Compound & Symmetry & Case & Theory & Seebeck coefficient at 900 K (doping 1e+18 per cm³) [μV/K] & Seebeck coefficient at 900 K (doping 1e+19 per cm³) [μV/K] & Seebeck coefficient at 900 K (doping 1e+20 per cm³) [μV/K] & Seebeck coefficient at 900 K (doping 1e+21 per cm³) [μV/K] \\
\hline
NbOI2 & C2 & holes & HSE06+SOC & 760 & 563 & 365 & 174 \\